First-principles data

Q: What does r2SCAN+U+rVV10 and HSE06 give for CrF4 (C2/c)?
A: The static dielectric constant is 5.4.

Q: What does r2SCAN+U give for TiFeLaCaO6 (Pc, monoclinic) (at 600 kelvin)?
A: The frequency below which heat is carried in 100 nm grains (50%) is 66 cm-1 and the frequency below which heat is carried in 100 nm grains (90%) is 324 cm-1.